zinc bismuth oxide (ZnBi₂O₄) [C2/m, monoclinic] | r2SCAN | E_form -1.2 eV per atom